Simulation summary

We ran SCAN on Na2HF (P4/mmm) (remark: doubtful: it includes the strain energy of another functional's geometry) and found that its energy relative to the composition-weighted average of NaF and NaH in their Fm3̄m forms is 7.933 meV atom⁻¹.